Crystal	Symmetry	System	Method	Remark	Calculated Eg [eV]	observed
NiGaO3	#194	(11-20) in-plane biaxial strain of -1%	HSEsol	doubtful	1.1	-
beta-V2O5	P21/m	-1.2% uniaxial strain along [100]	TPSS	-	1.5	unstrained V2O5 (Pmmn): band gap 2.17 eV
Rh2Cu	#139	in the Au2Cu lattice	HISS	-	0.0	-
RbFeF6	R-3m	-	DFT (r2SCAN)	-	2.2	-
Sr2LaNbO6	#87	-	RS-DDH	-	5.2	-
InGa3PAs3	#160	-	hybrid DFT (HSE06)	-	0.9	-
La2MoWN6	#6	-	DD-r2SCANH	-	1.3	-
CaGeS2	#6	in the CaGeSe2 lattice	SCAN+rVV10	-	1.2	-
CdMg2STe2	#21	-	rSCAN	-	1.2	-
InAl5Sb6	C222	-	DD-RSH-CAM	-	1.7	-
RuPt4	I4/m	-	DFT (r2SCAN)	-	0.0	-
Au6LiAg	#65	-	HSE12	-	0.0	-